First-principles data

orthorhombic WNbTaSi6(010) surface [Fmm2, No. 42], 8.0 Å thin film by GGA-PBEsol (remark: doubtful) => density of states within about 0.2 eV of the Fermi level 0.511 states/eV per atom
monoclinic In2AgBa2 [C2/m, No. 12] by HISS => density of states within about 0.2 eV of the Fermi level 0.484 states/eV per atom
Sc2Cu2Sn [Cmmm], (110) surface, 11.8 Å film by GGA-PBEsol => density of states within about 0.2 eV of the Fermi level 0.778 states/eV per atom
tetragonal Rh5Ta4(100) surface [I4/mmm, No. 139], 4.2 Å thin film by r2SCAN+SOC => density of states within about 0.2 eV of the Fermi level 0.726 states/eV per atom
tetragonal Zn2CaSr3(110) surface [P4/mmm, No. 123], 10.9 Å thin film by HSE06 => density of states within about 0.2 eV of the Fermi level 0.791 states/eV per atom
GaLa6Sb2, (10-10)-oriented film, film thickness ~15 Å, plane indexed on the ordered lattice, Y replacing the outermost La atoms by HSE06 => density of states within about 0.2 eV of the Fermi level 1.040 states/eV per atom
TaPd [P4/nmm], (100) surface, 4.9 Å film by HSE06 => density of states within about 0.2 eV of the Fermi level 0.617 states/eV per atom
monoclinic Ni2Pt2CoMn [P2/m, No. 10] by PBEsol+SOC => density of states within about 0.2 eV of the Fermi level 1.166 states/eV per atom, largest spin moment on one atom 3.382 μB, largest orbital moment on one atom, in size 0.065 μB
BaMgAg [Pnma], (001) surface, 9.0 Å film by HSE12s (remark: doubtful) => density of states within about 0.2 eV of the Fermi level 0.677 states/eV per atom
Ba, (0001)-oriented film, t ≈ 14 Å, outermost Ba atoms replaced with Eu by PBEsol+SOC (remark: doubtful) => density of states within about 0.2 eV of the Fermi level 1.809 states/eV per atom
SrCo2GeN [Cmcm] by GGA-PBEsol => density of states within about 0.2 eV of the Fermi level 0.502 states/eV per atom, shear modulus (Hill average) 75.56 GPa, Young's modulus (Hill average) 190.5 GPa, Poisson's ratio (Hill average) 0.261, longitudinal speed of sound in a polycrystal 5.803 km/s, transverse speed of sound in a polycrystal 3.302 km/s
tetragonal InLa3Mg2(110) surface [P4/mmm, No. 123], 5.5 Å thin film by r2SCAN+rVV10 => density of states within about 0.2 eV of the Fermi level 1.140 states/eV per atom
orthorhombic Mo2C [Pnnm, No. 58] by N12 => density of states within about 0.2 eV of the Fermi level 0.582 states/eV per atom
tetragonal NiMo4Ta5 [P4/mmm, No. 123] by vdW-DF2 => density of states within about 0.2 eV of the Fermi level 0.806 states/eV per atom
tetragonal AlZnCuNi(110) surface [P4mm, No. 99], 4.1 Å thin film by HISS => density of states within about 0.2 eV of the Fermi level 0.436 states/eV per atom
tetragonal V2Ti(110) surface [I4/mmm, No. 139], 6.4 Å thin film by BEEF-vdW => density of states within about 0.2 eV of the Fermi level 1.826 states/eV per atom
orthorhombic Bi2In2CuAg(110) surface [F222, No. 22], 4.8 Å thin film by GGA-PBEsol => density of states within about 0.2 eV of the Fermi level 0.282 states/eV per atom
tetragonal NiIr2(001) surface [I4/mmm, No. 139], 21.6 Å thin film by r²SCAN => density of states within about 0.2 eV of the Fermi level 1.223 states/eV per atom
monoclinic Ga2Mg3Ba(110) surface [C2/m, No. 12], 8.8 Å thin film by GGA-PBEsol => density of states within about 0.2 eV of the Fermi level 0.658 states/eV per atom
NiAlNO [P4/nmm], (100) surface, 7.1 Å film by GGA-PBEsol => density of states within about 0.2 eV of the Fermi level 0.513 states/eV per atom
Ni3Cu2Ga [Cmmm], (100) surface, 7.3 Å film by HSEsol+SOC => density of states within about 0.2 eV of the Fermi level 0.363 states/eV per atom
tetragonal Pd3FeTi4(110) surface [P4/mmm, No. 123], 10.0 Å thin film by HSE06 => density of states within about 0.2 eV of the Fermi level 0.614 states/eV per atom
tetragonal Au4Ni(101) surface [I4/m, No. 87], 10.0 Å thin film by LDA => density of states within about 0.2 eV of the Fermi level 0.605 states/eV per atom
TiRu2Si [Fm-3m], (110) surface, 6.3 Å film by HSE06 => density of states within about 0.2 eV of the Fermi level 0.320 states/eV per atom